DFT results

Q: What does HSE06+BSE give for Ge2O3 in R-3?
A: The median optical transition energy is 6.716 eV.

Task: estimate the B1WC result for Cu2HfS3 in P21/m.
Answer: median optical transition energy 5.203 eV

Q: What does M11 give for monoclinic Ba₂Sr₂PbGeS₈ in Pm, No. 6?
A: The median optical transition energy is 11.81 eV.

Task: estimate the SCAN0 result for cubic MgTeO₄ in F4̄3m, No. 216.
Answer: median optical transition energy 12.19 eV